DFT results

formula; case; theory; remark; result
the aqueous cleavage of the Ga-N bond of Ga(OH)2(H2O)-NHGa(OH)2(H2O) (a cluster model of GaN) by acetic acid; 3 further explicit waters, etchant at 1 mol/L, a path on which the metal first binds the new group; ωB97M-V/C-PCM//B3LYP-D4; "this method missed its lab check; includes the metal's uptake of water; the metal may hold too few waters; forms with a further bridge, which can be much lower, were left out"; "reactant-complex free energy at 25 °C, referenced to the free reactants -1.3 kJ/mol; ΔG of the intermediate vs. separated reactants (bond intact, new ligand other than H2O on the metal, 25 °C) -28.0 kJ/mol"
Ge(110) with one H on each top Ge atom; "etch step (*Ge)(*GeH)GeBr2 + Br(g) → (*Ge)GeBr3 + *GeH• (Br• breaking the Ge-Ge chain bond; once the site has reacted with 1 HBr), periodic surface cell, 1.36 nm² in area"; rev-vdW-DF2//r²SCAN+rVV10; "not checked against measurements; other bonds change too; without the halogen atom's spin-orbit coupling"; reaction energy from the separated reactants to the product -2.01 eV
C-type yttrium sesquioxide; O monovacancy next to substitutional N on the O site, charge 0, spin 1/2, about C1 symmetry, nucleus: Y with 4 O at 2.19 to 2.38 Å and 1 N at 2.20 Å, 3.71 Å from the atom with the most spin; HSE06; "hardly checked against measurements for such a metal; the orbital term is left out, and may be large; the isotropic part lacks core polarization"; "⁸⁹Y isotropic hyperfine coupling constant -15.1 MHz; axial component b of the ⁸⁹Y hyperfine tensor (where A∥ = a + 2b) -3.60 MHz"
V_O + H near the interface of a-SiO2 on a-InGaZnO4; 2.2 Å into the a-InGaZnO4 from interface 2; r²SCAN; "one site in one model; the passivant doesn't stay bonded at the defect; this method missed its lab check"; "harmonic ν(O-H) at charge state +3 3707 cm^-1; anharmonic O-H stretch wavenumber, charge state +3 3537 cm^-1; harmonic ν̃(O–D) for defect charge +3 2698 cm^-1; anharmonic O-D stretch wavenumber at charge state +3 2608 cm^-1"